dissociation of adsorbed AlH2 into adsorbed AlH and H on Ru(0001) / harmonic transition-state theory on r2SCAN+rVV10//rev-vdW-DF2 (remark: the same calculation in rev-vdW-DF2 missed its lab check on barriers) / log10 of the forward rate constant in s⁻¹ at 200 °C: 13.0 / log10 of the forward rate constant in s⁻¹ at 300 °C: 13.1 / log10 of the forward rate constant in s⁻¹ at 400 °C: 13.1 / base-10 logarithm of the per-site reverse rate constant in s⁻¹ at 300 °C and unit coverages: 12.0